RuCo2Ni in Cm, No. 8, +2.25% shear, axes [100] and [010]
functional: rSCAN
density of states within about 0.2 eV of the Fermi level: 1.044 states/eV per atom
mean Fermi velocity: 2.815 10⁵ m/s
spin polarisation near the Fermi level: -35.01 %
largest spin moment on one atom: 1.918 μB